First-principles data

hexagonal Al2PtIrMg4 (space group P-6m2), zinc dopant on a platinum site, 1 in 4 / LDA (remark: doubtful: it includes the strain energy of another functional's geometry) / substitution energy 2.28 eV
Sn2SiGe3 (space group P1), P substituting for Ge (site 3 of 6), 1 in 12 / TM (remark: doubtful: it includes the strain energy of another functional's geometry) / substitution energy 0.22 eV
Ti (space group P6/mmm), Pb substituting for Ti (14-fold site), 1 in 36 / r²SCAN / substitution energy -0.04 eV
rhombohedral Ba4N2F (space group R-3m), carbon dopant on a nitrogen site, 1 in 8 / PBEsol / substitution energy 3.26 eV
hexagonal Hf5Ge3 (space group P6_3/mcm), indium dopant on a germanium site, 1 in 12 / PBEsol / substitution energy 1.72 eV
orthorhombic Pt4TaY2Ge3 (space group C222), iron dopant on a platinum site (site 3 of 3), 1 in 12 / PET-OMat-S (machine-learned potential) / substitution energy 1.12 eV
tetragonal In2AgMnSe4 (space group I-42m), antimony dopant on a selenium site, 1 in 16 / LDA (remark: doubtful: it includes the strain energy of another functional's geometry) / substitution energy 0.68 eV
rhombohedral Ir3Te8 (space group R-3), iodine dopant on a tellurium site (4-fold site), 1 in 32 / r²SCAN / substitution energy 0.85 eV